Cu₃PtLa₂As₄ in P-4m2 / r²SCAN / color coordinate L* 77 / CIE a* 0.00 / b* (CIELAB color) 1 / metric chroma C*_ab 1
Pd₈AsTe₂ in C2/m / r²SCAN / color coordinate L* 76 / CIE a* 1 / b* (CIELAB color) 5 / metric chroma C*_ab 5
Ir₂Mg₄LaCa in Amm2 / r²SCAN / color coordinate L* 76 / CIE a* 2 / b* (CIELAB color) -2 / metric chroma C*_ab 3
Ga₂Rh₂Ca in P4/mbm / r²SCAN / color coordinate L* 77 / CIE a* -2 / b* (CIELAB color) 10 / metric chroma C*_ab 10